DFT results

Q: What does r2SCAN+rVV10 give for a shorted capacitor of polar (Pca21) Hf0.5Zr0.5O2 (001) between W(110) electrodes (8 cation planes thick, ordered alloy, bcc W strained to fit the film, abrupt single-domain model, polarization counted from cubic fluorite, with Pt in place of the metal of the electrode's first plane at its top interface, polarized away from the top interface, planes counted from the interface that the polarization points away from) (remark: not checked against measurements; an electrode reconstructed)?
A: The cation ⟨q_Bader⟩ in cation layer 7 is 2.66 e and the cation ⟨q_Bader⟩ in cation layer 8 is 2.30 e.